ZrSi3O8 (space group P3m1) was studied in GGA-PBEsol, where its volume equals 20 Å³ per atom.